Calculated properties

compound  symmetry  system  functional  remark  result
CaCO3  No. 62  -  PBE  doubtful  directionally averaged hole effective mass (harmonic mean) 2.857 m0
potassium tin arsenide (K2SnAs2)  No. 72  -  PBEsol  -  directionally averaged hole effective mass (harmonic mean) 1.238 m0
ordered PbS0.5Te0.5  No. 25  -  PBEsol  doubtful  directionally averaged hole effective mass (harmonic mean) 0.119 m0
yttrium scandium tantalum oxide (YScTa2O8)  No. 3  uniaxially strained by -1.6% along [010]  PBE  doubtful  directionally averaged hole effective mass (harmonic mean) 2.157 m0
lutetium aluminum oxide (LuAlO3)  No. 194  -  r2SCAN  -  directionally averaged hole effective mass (harmonic mean) 1.207 m0
CaZn3O4  Amm2  +2% biaxial strain in the (010) plane, other dimensions held  PBEsol  -  directionally averaged hole effective mass (harmonic mean) 0.678 m0; strain energy per atom 8.433 meV/atom; avg. in-plane stress (+ = tension) 5.051 GPa
Sb2AsPO10  C2  -0.75% uniaxial strain along [001]  PBE  -  directionally averaged hole effective mass (harmonic mean) 2.335 m0; strain energy per atom 0.639 meV/atom; uniaxial stress (tension positive) -1.666 GPa
Cd2MnZnTe4  Cm  -  PBEsol  -  directionally averaged hole effective mass (harmonic mean) 0.155 m0; maximum site-projected spin moment 4.202 μ_B